DFT (PBEsol) gives CsAlC2O6 (R-3) an elastic tensor component C33 of 71.04 GPa, an elastic tensor component C44 of 16.99 GPa, a Poisson's ratio νH in the Hill approximation of 0.281, an aggregate compressional wave velocity VP of 5.474 km/s, a transverse acoustic velocity vT in polycrystalline form of 3.021 km/s and a Debye temperature derived from elastic moduli of 426.0 K. r²SCAN+D3(BJ) predicts that SrBiPO6 (P312) (remark: without LO-TO splitting) has a highest Γ-point phonon frequency of 723 cm^-1. r2SCAN meta-GGA gives Pt3ZnGa2 (P4/mmm) a formation enthalpy of -0.55 eV atom⁻¹. r2SCAN meta-GGA gives Pd2Tl3 (P-3m1) a mean atomic volume of 22.2 A^3/atom. HSE06+D3(BJ) gives ZrMoS3Te (P3m1) (at 4 GPa) a mean atomic volume of 18.5 A^3/atom. r2SCAN meta-GGA predicts that CaPdH4 (Immm) has a frequency of the highest optical mode at Γ in the computed cell of 1987 cm^-1. DFT (PBEsol) gives CaInICl2 (Cmc21) an aggregate compressional wave velocity VP of 2.672 km/s, a transverse acoustic velocity vT in polycrystalline form of 1.520 km/s and a Debye temperature derived from elastic moduli of 160.3 K. rMS-RPBEl predicts that Al6AsSb5 (Pmm2) has an electron effective mass m* of 0.21 m0. HSE06 hybrid DFT gives Mn2CoGa (F-43m) (remark: doubtful; without LO-TO splitting) a highest Γ-point phonon frequency of 246 cm^-1. SevenNet-0 (machine-learned potential) gives CaPbHf2O6 (Imm2) (+3% biaxial strain parallel to (100), zero out-of-plane strain) a strain energy Es of 27.55 meV/atom and an average in-plane stress (tensile positive) of 10.05 GPa. r2SCAN meta-GGA predicts that Y2AlInO6 (P21/c) (on the lattice of Sc2AlInO6) has a mean nearest-neighbour distance of 1.943 Å and an avg. NN distance at the Y site (6 neighbors) of 2.283 Å. PET-OMat-S (machine-learned potential) predicts that W5Pt (Cmmm) has a modulus of rigidity (Hill average) of 86.40 GPa, a Hill-averaged Young's modulus of 235.4 GPa, a Poisson's ratio νH in the Hill approximation of 0.362, an aggregate compressional wave velocity VP of 4.564 km/s, a transverse acoustic velocity vT in polycrystalline form of 2.123 km/s and a Debye temperature derived from elastic moduli of 281.9 K.